Simulation summary

CuTiSbS4 (P21/m) / r²SCAN+rVV10 / cell volume per atom: 20.6 Å³ per atom
Al2NiCa (Cmcm, orthorhombic) / r²SCAN / cell volume per atom: 18.6 Å³ per atom
PtSr3N2S2 (P-1, triclinic) / r²SCAN / cell volume per atom: 23.9 Å³ per atom
Zn4SnO5 (Pca21) / r²SCAN+rVV10 / crystal density: 5.79 g/cm³ / E_compound − E_competing phases: 17 meV per atom / E_coh: 4.05 eV per atom